{"formula": "Au3AgIn5", "sg": "I-4m2, tetragonal", "case": "(100) surface, slab thickness = 9.2 Å", "xc": "PBEsol", "calculated band gap Eg [eV]": 0.0}
{"formula": "Sr2IrNi", "sg": "R3m", "case": "neutral Sr vacancy (site 2 of 2), 28-atom cell", "xc": "HSE12s", "density of states within about 0.4 eV of the Fermi energy [states/eV per atom]": 0.444, "degree of spin polarisation around EF [%]": -16.88, "total magnetization of the cell [Bohr magnetons]": 10.26, "highest spin magnetic moment among all atomic sites [Bohr magnetons]": 1.404}